Calculated properties

| Formula | Symmetry | Theory | Mean Bader effective charge Q_B of Ag [e] | Mean Bader effective charge Q_B of Cl [e] | Mean Bader effective charge Q_B of F [e] |
|---|---|---|---|---|---|
| Ag₃Cl₄F | Cc, monoclinic | r²SCAN+rVV10 | 0.84 | -0.46 | -0.68 |